Computed values

At the ωB97M-V//ωB97X-D3(BJ) level, the gas-phase dissociative ionization e⁻ + Mo(allyl)2 → Mo(allyl)⁺ + allyl + 2 e⁻ (remark: not checked against measurements; a ground state's spin is unsure) shows a thermochemical threshold Eth(0 K) of 9.09 eV. At the B2GP-PLYP-D3(BJ)//ωB97X-D3(BJ) level, the gas-phase dissociative ionization e⁻ + BFCl → BF + Cl⁺ + 2 e⁻ (remark: not checked against measurements) shows a thermochemical threshold Eth(0 K) of 15.78 eV. At the CCSD(T)//ωB97X-D3(BJ) level, the TaCl3⁺ + F + 2e⁻ channel in electron ionization of gaseous TaFCl3 (remark: not checked against measurements) shows a thermochemical threshold Eth(0 K) of 13.39 eV. According to PBE0-D3(BJ)//ωB97X-D3(BJ), the gas-phase dissociative electron attachment e⁻ + Bi(vinyl)3 → Bi(vinyl)2⁻ + C2H3 (remark: not checked against measurements) has a thermochemical threshold Eth(0 K) of 1.08 eV. At the PBE0-D3(BJ)//ωB97X-D3(BJ) level, CuCl⁻ formation from gaseous CuCl(C2H4) by electron-induced dipolar dissociation with loss of C2H4⁺ (remark: not checked against measurements) shows a thermochemical threshold Eth(0 K) of 10.52 eV. At the B2GP-PLYP-D3(BJ)//ωB97X-D3(BJ) level, dissociative electron attachment to gas-phase ReOF yielding ReO⁻ + F (remark: not checked against measurements) shows a thermochemical threshold Eth(0 K) of 4.41 eV. According to ωB97M-V//ωB97X-D3(BJ), the gas-phase dissociative ionization e⁻ + GeF4(PMe3) → GeF4⁺ + PMe3 + 2 e⁻ (remark: not checked against measurements) has a thermochemical threshold Eth(0 K) of 15.53 eV. According to CCSD(T)//ωB97X-D3(BJ), the gas-phase dissociative ionization e⁻ + AlClBr → AlBr + Cl⁺ + 2 e⁻ (remark: not checked against measurements) has a thermochemical threshold Eth(0 K) of 15.88 eV. According to r2SCAN-D4//ωB97X-D3(BJ), the gas-phase dissociative ionization e⁻ + Si(tBu)F3 → SiF3⁺ + tBu + 2 e⁻ (remark: not checked against measurements) has a thermochemical threshold Eth(0 K) of 12.78 eV. According to CCSD(T)//ωB97X-D3(BJ), the gas-phase dissociative electron attachment e⁻ + InH2(tBu) → InH2 + tBu⁻ (remark: not checked against measurements) has a thermochemical threshold Eth(0 K) of 2.31 eV. According to PBE0-D3(BJ)//ωB97X-D3(BJ), the gas-phase dissociative ionization e⁻ + SiMeI3 → SiI3 + CH3⁺ + 2 e⁻ (remark: not checked against measurements) has a thermochemical threshold Eth(0 K) of 13.48 eV. At the PBE0-D3(BJ)//ωB97X-D3(BJ) level, the gas-phase dissociative ionization e⁻ + IrCp(C4H6) → Ir(C4H6) + Cp⁺ + 2 e⁻ (ligand: butadiene) (remark: not checked against measurements) shows a thermochemical threshold Eth(0 K) of 13.69 eV. According to r2SCAN-D4//ωB97X-D3(BJ), dissociative ionization of gaseous B(CO) to B + CO⁺ + 2 e⁻ by electron impact (remark: not checked against measurements) has a thermochemical threshold Eth(0 K) of 15.75 eV. According to ωB97M-V//ωB97X-D3(BJ), the gas-phase dissociative ionization e⁻ + CdMe2 → CdMe + CH3⁺ + 2 e⁻ (remark: not checked against measurements) has a thermochemical threshold Eth(0 K) of 12.49 eV. According to r2SCAN-D4//ωB97X-D3(BJ), the TaCl2⁺ + OH⁻ channel in the electron-impact ion-pair dissociation of gas-phase TaCl2(OH) (remark: not checked against measurements; a ground state's spin is unsure) has a thermochemical threshold Eth(0 K) of 11.46 eV. According to PBE0-D3(BJ)//ωB97X-D3(BJ), the gas-phase dissociative ionization e⁻ + W(CO)5(PH3) → W(CO)4(PH3) + CO⁺ + 2 e⁻ (remark: not checked against measurements) has a thermochemical threshold Eth(0 K) of 16.06 eV.